First-principles data

[MACE-MPA-0 (machine-learned potential)] tetragonal V4GaGe (P4/mmm) (remark: without LO-TO splitting): highest optical phonon frequency at Γ = 251 cm⁻¹
[hybrid DFT (HSE06)] rhombohedral Ga5N2As3 (R3m), at 3 GPa: volume = 17.5 Å³ per atom